PdSi3P4 (No. 121), B-on-Si substitution (site 2 of 2), substituted fraction x = 1/12 by r2SCAN → substitution energy 0.59 eV
KTlO2 (R-3m), (11-20) surface, 8.6 Å film by r2SCAN → ionization energy 4.78 eV